First-principles data

F at the Σ11 (113)[1-10] symmetric tilt grain boundary in fcc Cu, GB solute coverage = 1.18 atoms nm⁻² | RPBE (remark: the same calculation in r2SCAN missed its lab check) | solute segregation energy from its most stable site in bulk Cu to the most favourable segregation site (negative for exothermic segregation) -0.40 eV
Al in place of one Co atom 2.1 Å below the Al/Co-terminated CoAl(110) surface | BEEF-vdW on rescaled rev-vdW-DF2 geometries (remark: the same calculation in rev-vdW-DF2 missed its lab check on pure metals) | Al-on-Co substitutional formation energy E_form with chemical potentials from the elemental solids (Co ferromagnetic) 0.93 eV | E_seg (vs. equivalent site 4.1 Å deep, negative when this site is preferred) -0.78 eV
Cl atom elimination from ZrCl3(OCH2CF3) upon gas-phase electron capture to leave the ZrCl2(OCH2CF3)⁻ anion | B2GP-PLYP-D3(BJ)//ωB97X-D3(BJ) (remark: not checked against measurements) | reaction threshold energy from thermochemistry at 0 K 3.85 eV
CH3CH2CH2(ads) → CH3CH2CH(ads) + H(ads) on the Co(0001) surface | harmonic transition-state theory on optB88-vdW//rev-vdW-DF2 (remark: the same calculation in rev-vdW-DF2 missed its lab check on barriers) | log10 k_fwd (s⁻¹) at 200 °C 9.1 | log10 k_fwd (s⁻¹) at 300 °C 9.9 | log10 k_fwd (s⁻¹) at 400 °C 10.4 | log10(k_rev/s⁻¹) at 300 °C, per site at unit coverages 7.6
amorphous phase of Si4O5N2, reaction Si-O + H2O → Si-OH + H-O of one molecule with one Si-O bond, one representative site, d(Si–O) = 1.62 Å, ∠Si–O–Si = 128°, attacked Si bound to 4 O, leaving O to 2 Si | r2SCAN+rVV10 (remark: a learned potential made the glass) | calculated E_LUMO − E_HOMO at Γ for the starting cell without the molecule 4.25 eV | calculated reactant-state energy gap of the cell at the Gamma point (molecule alongside) 4.36 eV | calculated zone-center band gap of the reacted supercell 4.46 eV
ruthenium monosilicide in Pm-3m, S interstitial, in equilibrium with S2 at 1 bar, compound phases excluded | r2SCAN (remark: not checked against measurements; the small cell strains the interstitial, raising its energy) | common logarithm of the equilibrium S-to-host atom ratio in solid solution at 100 °C -87.4 | common logarithm of the equilibrium S-to-host atom ratio in solid solution at 400 °C -50.4 | common logarithm of the equilibrium S-to-host atom ratio in solid solution at 800 °C -33.2
Nb–In pair (neutral atoms, isolated), most stable electronic state found, E = 0 for the dissociated atoms | scalar-relativistic Hartree-Fock (remark: not checked against measurements) | E_int at R = 1.4 Å 49.50 eV | E_int at R = 1.5 Å 34.41 eV | E_int at R = 1.6 Å 24.08 eV | E_int at R = 1.8 Å 11.50 eV | E_int at R = 2 Å 5.157 eV | E_int at R = 2.2 Å 1.980 eV
Zr(NEtMe)4 adsorbed on bare Si(100), with buckled dimers (p(2×2)), coverage 0.42 per nm², intact | r2SCAN+rVV10 (remark: partly dissociated, with a bond stretched by over 18%) | substrate deformation energy E_def,sub 0.94 eV | adsorbate strain energy (distortion/interaction analysis) 2.86 eV | interaction energy (E_int) of the distorted fragments, adsorbate and surface -8.11 eV | nonlocal dispersion contribution to the adsorption energy -0.96 eV